DFT results

Crystal, Space group, Theory, Remark, Result
PtCu8, I4/mmm, r2SCAN, "metallic, and in good metals electrons carry most of the heat", "B/G 2.86; longitudinal sound velocity 4.86 km s⁻¹; transverse speed of sound 2.37 km s⁻¹; mean acoustic wave velocity 2.66 km s⁻¹; Debye temperature 347 K; κph,min 1.0 W/mK"
tetragonal CdK2Br2F2, I4/mmm, r2SCAN+rVV10 shifted to the HSE06 gap, -, direct absorption edge (α = 1 μm⁻¹) 4.81 eV; calculated offset of the absorption onset above the band gap 0.11 eV; direct absorption edge (α = 10 μm⁻¹) 5.81 eV; direct-transition absorption coefficient α(589 nm) 0.00 per μm; ideal solar cell efficiency for a 0.5 μm thick absorber with direct absorption only 0.0 %